First-principles data

According to PBEsol, Mg3S2Se [P31m, no. 157] has a cell volume per atom of 24 A^3/atom.